Calculated properties

Formula; Space group; System; Method; Energy relative to the unstrained structure [meV atom⁻¹]; Uniaxial tensile stress (negative in compression) [GPa]
Nb₂TiBaO₈; No. 164; +3% uniaxial strain along [11-20], other dimensions held; PET-OMat-S+D3(BJ) (machine-learned potential); 6.270; 3.814